Compound & Symmetry & Theory & Energy of formation [eV per atom] \\
\hline
WRuB & Pnma, #62 & r²SCAN & -0.23 \\
KNa$_2$Sn$_2$Cl$_7$ & Imm2, #44 & r²SCAN+rVV10 & -1.66 \\
C$_2$PN$_3$Cl$_4$ & Cmcm, #63 & r²SCAN+rVV10 & -0.29 \\
La$_6$ScMg & P4/mmm, #123 & r²SCAN & 0.00 \\
La$_3$Cu$_4$Ga$_4$ & Immm, #71 & r²SCAN & -0.47 \\
La4ZnSe3 & I4/mmm & r²SCAN+rVV10 & -1.77 \\
Ag$_2$HfBr$_6$ & R$\bar{3}$, #148 & r²SCAN+rVV10 & -1.06 \\
Tl$_3$Pu$_3$SnS$_8$ & R$\bar{3}$m, #166 & r²SCAN+rVV10 & -1.28 \\
Mg$_3$Rh$_3$Zn$_2$B & P$\bar{6}$2m, #189 & r²SCAN & -0.48 \\
SrIrGe2Si & I4mm & r²SCAN & -0.58 \\
LaScAu$_4$Zn$_2$ & R$\bar{3}$m, #166 & r²SCAN & -0.65 \\
C6H12Cl2MnN4O2 & P21/c & r²SCAN+rVV10 & -0.48 \\
Pb$_2$MgBr$_6$ & C2/m, #12 & r²SCAN+rVV10 & -1.25 \\
SrBSe$_3$ & P2$_1$/c, #14 & r²SCAN+rVV10 & -0.98 \\
ZrTaSn & I4/mmm, #139 & r²SCAN & -0.40 \\
Lu2In & P63/mmc & r²SCAN & -0.41 \\
Fr$_2$K$_5$O$_2$Cl$_3$ & I4/mmm, #139 & r²SCAN+rVV10 & -1.73 \\
Li$_2$CeThSe$_4$ & P2/m, #10 & r²SCAN & -1.80 \\
VFeIrAl & F-43m & r²SCAN & -0.57 \\
Ce$_3$Au$_3$Sb$_4$ & I$\bar{4}$3d, #220 & r²SCAN+rVV10 & -0.98 \\
Co$_2$Rh$_5$Pt$_5$ & C2/m, #12 & r²SCAN & -0.06 \\
LaAg$_2$Ga$_2$ & P4/nmm, #129 & r²SCAN & -0.42 \\
Ti$_6$NbPd$_5$ & Immm, #71 & r²SCAN & -0.44 \\
Cu2MnGe & P4/mmm & r²SCAN & -0.08 \\